First-principles data

PET-OMat-S (machine-learned potential) run on In₂AlBSb₄ [Amm2, no. 38] (remark: without LO-TO splitting) finished: highest-frequency Γ mode without LO–TO splitting = 461 cm^-1
PBEsol run on V3W5 [P4/mmm] (remark: without LO-TO splitting) finished: highest-frequency Γ mode without LO–TO splitting = 324 cm^-1
PET-MAD-S 1.6 (machine-learned potential) run on Y₂Zr₃Zn₂ [R3m, no. 160] (remark: without LO-TO splitting) finished: highest-frequency Γ mode without LO–TO splitting = 205 cm^-1
PET-OMat-S (machine-learned potential) run on MgSc₃Co₂ [P4/mmm, no. 123] (remark: without LO-TO splitting) finished: highest-frequency Γ mode without LO–TO splitting = 281 cm^-1
Stillinger-Weber (force field) run on CdZn₄Te₄S [I4̄, no. 82] (remark: without LO-TO splitting) finished: highest-frequency Γ mode without LO–TO splitting = 408 cm^-1
PET-MAD-S 1.6 (machine-learned potential) run on Ba₃HfSn₂O₉ [P3̄m1, no. 164] (remark: without LO-TO splitting) finished: highest-frequency Γ mode without LO–TO splitting = 782 cm^-1
r2SCAN+rVV10 run on PbBi2S4 [R-3m], on the lattice of CaBi2S4 (remark: without LO-TO splitting) finished: highest-frequency Γ mode without LO–TO splitting = 269 cm^-1
PET-OMAD-S (machine-learned potential) run on AuPd₂Zn [I4/mmm, no. 139] (remark: without LO-TO splitting) finished: highest-frequency Γ mode without LO–TO splitting = 199 cm^-1
HSE06 run on RbNaCdF₆ [P312, no. 149] (remark: doubtful: a missing or small moment may come from starting with too little spin, or none; without LO-TO splitting) finished: highest-frequency Γ mode without LO–TO splitting = 451 cm^-1
PBEsol run on L12 Pt₃In [Pm3̄m, no. 221], uniaxially strained by +1.5% along [111] (remark: without LO-TO splitting) finished: highest-frequency Γ mode without LO–TO splitting = 186 cm^-1
r²SCAN run on MgCd₂Hg₂S₅ [R3m, no. 160] (remark: without LO-TO splitting) finished: highest-frequency Γ mode without LO–TO splitting = 362 cm^-1
PBEsol run on Rb₃AuI₂ [Immm, no. 71] (remark: without LO-TO splitting) finished: highest-frequency Γ mode without LO–TO splitting = 85 cm^-1
PBEsol run on B₂NP [I4̄2d, no. 122], uniaxially strained by -1% along [100] (remark: without LO-TO splitting) finished: highest-frequency Γ mode without LO–TO splitting = 933 cm^-1
optPBE-vdW run on ordered Hf₀.₅Ti₀.₅Au [P4mm, no. 99] (remark: without LO-TO splitting) finished: highest-frequency Γ mode without LO–TO splitting = 240 cm^-1
PBEsol run on Ca₂YCu₃ [P4/mmm, no. 123] (remark: without LO-TO splitting) finished: highest-frequency Γ mode without LO–TO splitting = 186 cm^-1
r²SCAN run on SrCu₄P₂ [R3̄m, no. 166] (remark: without LO-TO splitting) finished: highest-frequency Γ mode without LO–TO splitting = 297 cm^-1